TiNb2Mn3 in P4/mmm, -0.5% uniaxial strain along [100]; PBEsol; electronic DOS in a window of about ±0.2 eV centered on the Fermi energy 0.728 states/eV per atom; spin polarization P close to the Fermi level -10.51 %; largest atomic spin magnetic moment 0.138 μ_B; E(ε) − E(0) 0.390 meV per atom; σ<sub>uniaxial</sub> (tensile > 0) -1.813 GPa
TaMoAu<sub>2</sub> in No. 65; optB88-vdW; electronic DOS in a window of about ±0.2 eV centered on the Fermi energy 0.880 states/eV per atom; average v<sub>F</sub> 4.199 10⁵ m/s
Au<sub>3</sub>SbSeTe<sub>3</sub> in No. 160; r2SCAN; electronic DOS in a window of about ±0.2 eV centered on the Fermi energy 0.483 states/eV per atom
CV<sub>2</sub> in No. 164, +2% uniaxial strain along [0001]; HSE06; electronic DOS in a window of about ±0.2 eV centered on the Fermi energy 0.299 states/eV per atom; average v<sub>F</sub> 2.622 10⁵ m/s; E(ε) − E(0) 6.290 meV per atom; σ<sub>uniaxial</sub> (tensile > 0) 8.757 GPa
Ni2AuAg3 in P4/mmm; optB86b-vdW+SOC; electronic DOS in a window of about ±0.2 eV centered on the Fermi energy 1.001 states/eV per atom; largest atomic spin magnetic moment 0.225 μ_B; maximum absolute m<sub>orb</sub> over all atomic sites 0.036 μ_B
ScHf<sub>3</sub>Zr<sub>2</sub> in No. 189; MS2; electronic DOS in a window of about ±0.2 eV centered on the Fermi energy 0.647 states/eV per atom
IrPtCuAl in Pmmm; LDA (VWN); electronic DOS in a window of about ±0.2 eV centered on the Fermi energy 0.414 states/eV per atom; average v<sub>F</sub> 4.138 10⁵ m/s
TiTa<sub>4</sub>Mo in No. 12, +1.5% uniaxial strain along [100], other dimensions held; r2SCAN; electronic DOS in a window of about ±0.2 eV centered on the Fermi energy 1.252 states/eV per atom; E(ε) − E(0) 3.374 meV per atom; σ<sub>uniaxial</sub> (tensile > 0) 4.065 GPa
Fe2Co3Ge in P-3m1, -1% uniaxial strain along [0001]; r2SCAN; electronic DOS in a window of about ±0.2 eV centered on the Fermi energy 0.228 states/eV per atom; spin polarization P close to the Fermi level 29.05 %; largest atomic spin magnetic moment 3.146 μ_B; E(ε) − E(0) 1.278 meV per atom; σ<sub>uniaxial</sub> (tensile > 0) -3.551 GPa
Ag2CdPbS2Se2 in Fmm2; v2-sregTM; electronic DOS in a window of about ±0.2 eV centered on the Fermi energy 0.111 states/eV per atom
rock salt ScSe, -2% biaxial strain in the (001) plane; HSE06; electronic DOS in a window of about ±0.2 eV centered on the Fermi energy 0.458 states/eV per atom; average v<sub>F</sub> 8.539 10⁵ m/s; E(ε) − E(0) 12.88 meV per atom; average in-plane stress (σ<sub>xx</sub> + σ<sub>yy</sub>)/2 (tensile > 0) -5.402 GPa
YZn2Si2 in C2/m, on the lattice of YAl2Si2; LDA (VWN); electronic DOS in a window of about ±0.2 eV centered on the Fermi energy 0.310 states/eV per atom